First-principles data

formula; symmetry; case; functional; remark; net magnetic moment μ [μ_B/atom]; measured
monoclinic WMn₃Co₄P₄; Pm; -; GGA-PBEsol; -; 0.81; -
orthorhombic Sc₃Ru₂CoGe₃; Amm2; -; GGA-PBE; -; 0.00; -
rhombohedral ordered FeGe₀.₂₅Si₀.₇₅; R3; (0001) biaxial strain, ε = +3%; r²SCAN; -; 0.63; -
rhombohedral bismuth ferrite; R3c; -; LDA (VWN); not the ground state; 0.57; BiFeO3 (perovskite): saturation moment per atom 0.01 μB (in a saturating field, 5 K, weak ferromagnetism of canted antiferromagnet, epitaxial film, SQUID magnetometry)
tetragonal SrFeCO₂; P4/mmm; (100) biaxial strain, ε = +1.2%; GGA-PBEsol; -; 0.34; -
hexagonal SbVSe₄; P6̄m2; -; r²SCAN+rVV10; -; 0.17; -
tetragonal TiZrCrN₃; I4mm; -; AM05; -; 0.39; -
hexagonal Co₄InBi; P6̄m2; -; vdW-DF-cx; -; 0.56; -
MnFePtNi5; P4/mmm; -3% biaxial strain in the (100) plane, other dimensions held; GGA-PBEsol; -; 1.16; -
calcite-type iron carbonate; -; uniaxially strained by +3% along [11̄00], zero transverse strain; GGA-PBEsol; -; 0.80; -
CdCoF4; Cmmm; +1.5% shear strain between [001] and [100]; PBEsol+U; -; 0.50; -
hexagonal CsYMn₂O₆; P6̄m2; -; GGA-PBE; -; 0.59; -
VW₂S₃Se₃; -; free-standing 2D crystal; GGA-PBEsol; -; 0.06; -
orthorhombic BaMnPbBi; Imm2; under uniaxial strain of +1.2% in the [001] direction; GGA-PBEsol; -; 0.01; -
monoclinic NaVO₂; C2/m; -; AM05; -; 0.00; -
hexagonal NbCo; P6̄m2; -; LDA; -; 0.19; -
cubic Ba₂CrSeO₆; Fm3̄m; -; r²SCAN; -; 0.37; -
Cr2Se2Te; R3m; -; rev-vdW-DF2; -; 1.20; -
monoclinic RhCoPt₂; C2/m; -; GGA-PBE; -; 0.80; -
FeNi2O3; P-3m1; -; GGA-PBEsol; -; 1.30; -
cubic GeFe₂O₄; Fd3̄m; pressurized to 12 GPa; GGA-PBEsol; -; 1.14; -
VNbO4; Pc; +1.6% biaxial strain in the (001) plane; HSEsol; -; 0.33; -
cubic Fe₃Zn; Pm3̄m; fixed Fe₃Ag cell; LDA; doubtful; 1.68; -
MnN; P63mc; +2% biaxial strain in the (0001) plane; GGA-PBEsol; -; 0.60; -